Computed values

Formula; Space group; Case; Method; Energy of formation [eV/atom]
MgMnPd; No. 129; -; r2SCAN meta-GGA; -0.42
CuAl2-type chromium diantimonide; -; spin-paired calculation; r2SCAN meta-GGA; 0.38
Sc5InSn3Se12; No. 156; -; r2SCAN+rVV10; -1.30
TiTa5C3N; No. 1; -; r2SCAN meta-GGA; -0.81
InAlS2; No. 122; -; r2SCAN meta-GGA; -0.88
CuCdBeAlTe4; No. 82; -; r2SCAN+rVV10; -0.43
LiNbO3-type ZnGeO3; R3c; -; r2SCAN meta-GGA; -1.69
AgGaSi2P4; No. 121; -; r2SCAN+rVV10; -0.20